First-principles data

When Al2NAs [No. 156] is calculated with WC, the calculated band gap is 0.00 eV. When GeSi3O8 [Pmmm] (at 10 GPa) is calculated with DFT-LDA, the calculated band gap is 4.32 eV. When NbSeTe [No. 187] is calculated with DFT-LDA, the calculated band gap is 0.00 eV. We ran DFT (PBEsol) on ordered Mg0.5Zn0.5Se0.5Te0.5 [No. 156] and found that its calculated band gap is 1.59 eV. When Mo2NbSe4 [No. 12] (+2% uniaxial strain along [001]) is calculated with DFT (PBE), the calculated band gap is 0.00 eV. When half-Heusler LuNiSb [F-43m] (+2.4% biaxial strain in the (111) plane) is calculated with PBE0, the calculated band gap is 0.83 eV. We ran HSE06@PBE on a sheet of GeP (-2.4% biaxial strain in its plane) and found that its calculated band gap is 2.28 eV. We ran HSE03 on a sheet of HfSeTe (remark: doubtful: so small a gap may close between the k-points) and found that its calculated band gap is 0.04 eV.